DFT results

Task: estimate the r²SCAN on r²SCAN+rVV10 geometries result for intact adsorbed MoF6 on amorphous SiO2 with 2.1 OSiMe3 and 2.1 OH per nm² (coverage 0.69 per nm²) (remark: one small patch, and a learned potential made the glass; the surface is metastable, as it has a lower form; at best metastable, as a reacted form is lower).
Answer: vacuum level with the adsorbate relative to that of the adsorbate-free surface -0.12 eV